Simulation summary

With RPBE on r2SCAN geometries, we obtain for ruthenium diffusion by exchange with a vacancy in Ti (space group No. 194) (replacing titanium, with a titanium-site vacancy as its partner) (remark: not checked against measurements) a solute–vacancy binding energy (positive = attractive) of 0.21 eV.